First-principles data

Formula & Symmetry & System & Method & Remark & Result & expt. \\
\hline
ordered Sb$_2$S$_{1.5}$Se$_{1.5}$ & No. 31 & - & SevenNet-0+D3(BJ) (machine-learned potential) & - & formation enthalpy -0.34 eV atom⁻¹ & - \\
AgAl$_3$ & No. 12 & - & PET-OMAD-S (machine-learned potential) & - & V/N 16.2 Å³ per atom & - \\
NaCrSe$_2$ & No. 166 & magnesium incorporated on the chromium sublattice (MgCr), doped with 14.3% magnesium & r2SCAN+rVV10 & doubtful: the moment doesn't fit the electron count, so bands are partly filled on this k-mesh & theoretical width of the largest electronic gap close to E$_F$ 1.140 eV; theoretical ε(lowest unoccupied) − ε(highest occupied) 0.000 eV & - \\
tetragonal SrC$_2$ & - & yttrium incorporated on the strontium sublattice (YSr), 1 out of 8 & r²SCAN & doubtful: the moment doesn't fit the electron count, so bands are partly filled on this k-mesh & theoretical width of the largest electronic gap close to E$_F$ 1.605 eV; theoretical ε(lowest unoccupied) − ε(highest occupied) 0.000 eV & - \\
TaN & P-62m & (10-10) surface, 10.6 Å film & r²SCAN & doubtful: it includes the strain energy of another functional's geometry & γ$_{surf}$ 3.54 J/m^2 & - \\
ordered GaSe$_{0.25}$S$_{0.75}$ & No. 156 & cadmium incorporated on the gallium sublattice (CdGa) (site 3 of 4), 1 out of 16 & LDA & doubtful: the moment doesn't fit the electron count, so bands are partly filled on this k-mesh & net spin magnetisation per cell 0.556 μB; largest atomic spin magnetic moment 0.035 μB & - \\
cubic diamond (C) & - & - & HSE06@PBE & - & theoretical energy band gap 5.25 eV & band gap = 5.47 eV (diamond, 300 K) \\
FeIrAl$_2$ & No. 225 & (110) surface, 8.3 Å thick film & vdW-DF-cx & - & WF 4.72 eV & - \\
PbSnSeS & No. 5 & - & PET-OMAD-S (machine-learned potential) & - & V/N 26.3 Å³ per atom & - \\
ordered ZnIn$_{0.5}$Al$_{1.5}$O$_4$ & No. 8 & - & r²SCAN & doubtful & orientationally averaged effective hole mass (harmonic average) 2.027 m₀ & - \\
InYAl2N4 & P3m1 & neutral In vacancy, 32-atom cell & PBE & - & net spin magnetisation per cell 3 μB; largest atomic spin magnetic moment 0.501 μB & - \\
TiMoCN & No. 156 & tungsten incorporated on the molybdenum sublattice (WMo), 1 out of 9 & r²SCAN & doubtful: the cells may differ in a second way, such as a distortion that only some of them made, so their differences needn't come from the stated change & mean density of states in a window of roughly ±0.4 eV centred on E$_F$ 0.560 states/eV per atom & - \\
ordered CdSe$_{0.5}$Te$_{0.5}$ & No. 156 & (11$\bar{2}$0) surface, 8.9 Å thick film & HSE06@PBE & - & theoretical energy band gap 2.17 eV & - \\
LaSO & No. 64 & (110) surface, 8.0 Å thick film & PBEsol & - & ionisation energy 3.65 eV & - \\
SrLaGaO$_4$ & No. 107 & neutral missing gallium atom (VGa), periodic cell with 35 atoms & PBEsol & - & average nearest-neighbor outward relaxation at the defect site 0.083 Å; max. displacement of host atoms 0.225 Å & - \\
HgTiN2 & P3m1 & (11-20) surface, 6.9 Å film & PBE & - & EA 3.12 eV & - \\